First-principles data

According to r²SCAN, B on Si's site at the Si core of the basal 90° Shockley partial in SiC (P63mc) (4H polytype, Burgers vector 1/3⟨1-100⟩, line along ⟨11-20⟩, glide plane (0001), core structure: glide set, with the double-period reconstruction, one defect per 12.3 Å of line) (remark: not checked against measurements) has an ε(+1/0) − E_VBM,bulk at the core of 1.36 eV, an ε(0/-1) − E_VBM,bulk at the core of 1.44 eV and a 0/-1 charge-state transition energy in the bulk crystal, away from the dislocation, referenced to the bulk valence band edge of 0.12 eV.

At the r²SCAN level, Ga-site Mn at the 30° As-core Shockley partial in cubic gallium arsenide (F-43m, #216) (Burgers vector 1/6⟨112⟩, line along ⟨110⟩, glide plane (111), core structure: glide set, with its core atoms paired along the line, one defect per 16.0 Å of line) (remark: not checked against measurements; includes the potential of a charged line, which depends on the cell) shows an ε(0/-1) − E_VBM,bulk at the core of 0.24 eV.

At the r²SCAN level, Rh substituting for Si at the interstitial-type Frank partial in cubic silicon (Fd-3m, #227) (Burgers vector 1/3⟨111⟩, line along ⟨110⟩, fault plane (111), core structure: 5/7 ring, with every atom fourfold, one defect per 15.4 Å of line) (remark: not checked against measurements) shows an ε(+1/0) − E_VBM,bulk at the core of 0.21 eV, a +1/0 charge-state transition energy in the bulk crystal, away from the dislocation, referenced to the bulk valence band edge of 0.43 eV and a 0/-1 charge-state transition energy in the bulk crystal, away from the dislocation, referenced to the bulk valence band edge of 0.72 eV.